Calculated properties

With r2SCAN, we obtain for LaCoSn2 in Cmcm (element: Co) a mean screening shift of Co 2p3/2 of -0.19 eV.

With r2SCAN, we obtain for orthorhombic CoYGe2 in Cmcm (element: Co) a mean screening shift of Co 2p3/2 of -0.11 eV.